DFT results

TiRh2Al3 (P4/mmm) was studied in DFT (PBEsol), where its resistivity at 300 K equals 17 μΩ cm.

Within DFT (PBEsol), BaScSb (P4/nmm) (remark: doubtful) is found to have a resistivity at 300 K of 161 μΩ cm.

WZr2TiN4 (Pmm2) was studied in r2SCAN meta-GGA, where its resistivity at 300 K equals 49 μΩ cm.

Within DFT (PBEsol), TiPtAuCu (I-4m2) (remark: doubtful) is found to have a resistivity at 300 K of 56 μΩ cm.